compound  system  theory  remark  resonance frequency for phonon scattering [THz]
4H-carborundum  substitutional Au impurity at the C site (Au_C), 4H, hexagonal C site, charge state +1  r²SCAN + T-matrix  not checked against measurements; the defect's scattering is probably a little low; a weak resonance can come from the cell's size  1.4